DFT results

r2SCAN gives SnPb2SSe2 in No. 164 a formation enthalpy of -0.59 eV/atom.